Computed values

Crystal & Symmetry & Case & Theory & Remark & Minimum optical phonon frequency ω_min at the Γ point (imaginary modes negative) [cm-1] \\
\hline
Ba2Ag2CS & No. 187 & - & PET-OMAD-S (machine-learned potential) & - & 58.58 \\
rutile TiO2 & P42/mnm & -1.6% uniaxial strain along [001] & DFT (PBE) & doubtful & -25.33 \\
Hf2NbCN2 & No. 164 & - & SevenNet-0 (machine-learned potential) & - & 88.47 \\
MgW & No. 65 & -3% biaxial strain in the (010) plane, other dimensions held & DFT (PBEsol) & - & 112.9 \\